CaPtZn2 in Cmcm, orthorhombic was studied in r2SCAN, where its mass per unit volume equals 8.05 g/cc, its decomposition energy (negative if stable) equals 26 meV/atom, its atomization energy per atom equals 3.33 eV/atom and its DOS at EF equals 0.496 per eV per atom.
Within r2SCAN, Tb3Ag3Ga8 in Immm is found to have a V/N of 18.8 A^3/atom.